HSE06 hybrid DFT run on NiIr5Ge4 in Pm, #6 finished: electronic density of states near the Fermi level (within about 0.2 eV) = 0.501 states/eV per atom